r2SCAN+rVV10 run on AlN(101̄0) with one NH₂ on each surface Al atom and one H on each surface N atom, Cl atom (no bond to the surface; accepting 5 H bonds from N) of reacted HCl (split into Cl (with no bond to the surface) and H (on N)), at a coverage of 1.08/nm² (remark: other products may be lower) finished: shortest d(H···A) of the accepted N–H···A hydrogen bonds = 2.06 angstrom, Δz above the uppermost heavy atom of the adsorbate-free surface = 1.1 angstrom